DFT results

MgZr4Zn (P4/mmm) was studied in SevenNet-l3i5 (machine-learned potential), where its lowest optical phonon at the zone centre (negative if imaginary) equals 65.89 cm⁻¹. Pd7Ti (I4/mmm) was studied in DFT-PBEsol, where its lowest optical phonon at the zone centre (negative if imaginary) equals 109.7 cm⁻¹.